Simulation summary

[PBEsol] wurtzite aluminium arsenide, fixed GaAs cell: average nearest-neighbor distance ⟨dNN⟩ = 2.448 Å, average of the 4 shortest interatomic distances from the Al site = 2.451 Å
[rev-vdW-DF2] Zr3Se4Te2, sheet: average nearest-neighbor distance ⟨dNN⟩ = 2.740 Å, separation of the outermost nuclei along the surface normal = 16.16 Å, length of lattice vector a = 3.823 Å, average of the 6 shortest interatomic distances from the Zr site = 2.766 Å
[PBEsol] lanthanum monosulphide (LaS) (space group No. 225), fixed LaSe cell: average nearest-neighbor distance ⟨dNN⟩ = 3.010 Å, average of the 6 shortest interatomic distances from the S site = 3.010 Å
[PBE] zinc-blende aluminium nitride, [111] axis strained by +1.5%, remaining dimensions unchanged: average nearest-neighbor distance ⟨dNN⟩ = 1.913 Å, shortest Al–neighbor distance in the first coordination shell = 1.913 Å, first-shell Al bond distance (max.) = 1.926 Å
[PBEsol] BaSrTi2O6 (space group P4/mmm), on the lattice of BaSrHf2O6: average nearest-neighbor distance ⟨dNN⟩ = 2.226 Å, average of the 6 shortest interatomic distances from the Ti site = 2.071 Å
[PBE] Ga6Se5S, sheet: average nearest-neighbor distance ⟨dNN⟩ = 2.463 Å, separation of the outermost nuclei along the surface normal = 4.886 Å, length of lattice vector a = 3.794 Å, cell length b = 19.69 Å, average of the 4 shortest interatomic distances from the Ga site = 2.479 Å
[PBE+D3(BJ)] ordered InSbSe0.5Te2.5 (space group No. 6), fixed As2Sb2SeTe5 cell: average nearest-neighbor distance ⟨dNN⟩ = 2.891 Å, average of the 6 shortest interatomic distances from the In site = 2.925 Å
[PBEsol] TiNbAl2 (space group No. 225), fixed TiNbRu2 cell: average nearest-neighbor distance ⟨dNN⟩ = 2.679 Å, average of the 8 shortest interatomic distances from the Al site = 2.679 Å
[PBEsol] Ti2Ag (space group No. 139), fixed Zr2Ag cell: average nearest-neighbor distance ⟨dNN⟩ = 2.968 Å, average of the 12 shortest interatomic distances from the Ti site = 3.066 Å
[PBE] ordered InTa0.5Nb0.5P2Cl2, sheet: average nearest-neighbor distance ⟨dNN⟩ = 2.490 Å, separation of the outermost nuclei along the surface normal = 3.120 Å, length of lattice vector a = 7.298 Å, cell length b = 13.78 Å, average distance from the Cl site to its first coordination shell = 2.709 Å
[PBE] titanium disulphide (TiS2), sheet, fixed TiSe2 cell: average nearest-neighbor distance ⟨dNN⟩ = 2.458 Å, separation of the outermost nuclei along the surface normal = 2.736 Å, average of the 3 shortest interatomic distances from the S site = 2.458 Å
[PBEsol] ordered Hf0.625Ti0.375N (space group No. 12), applied [010]–[001] shear of +5.4%: average nearest-neighbor distance ⟨dNN⟩ = 2.149 Å, shortest Ti–neighbor distance in the first coordination shell = 2.133 Å, first-shell Ti bond distance (max.) = 2.224 Å
[PBEsol] TiZrO4 (space group Cmmm), on the lattice of HfZrO4: average nearest-neighbor distance ⟨dNN⟩ = 2.050 Å, average of the 6 shortest interatomic distances from the Ti site = 2.039 Å
[PBE] Mn2PBiS6, sheet: average nearest-neighbor distance ⟨dNN⟩ = 2.286 Å, separation of the outermost nuclei along the surface normal = 3.478 Å, length of lattice vector a = 6.230 Å, average of the 4 shortest interatomic distances from the Bi site = 2.697 Å
[PBE] WReO6 (space group No. 123), applied [001]–[100] shear of +2.4%: average nearest-neighbor distance ⟨dNN⟩ = 1.899 Å, shortest O–neighbor distance in the first coordination shell = 1.887 Å, first-shell O bond distance (max.) = 1.929 Å
[PBEsol] stannous selenide (SnSe), sheet, biaxial strain ε∥ = -1%: average nearest-neighbor distance ⟨dNN⟩ = 2.693 Å, separation of the outermost nuclei along the surface normal = 2.734 Å, shortest Sn–neighbor distance in the first coordination shell = 2.693 Å, first-shell Sn bond distance (max.) = 2.970 Å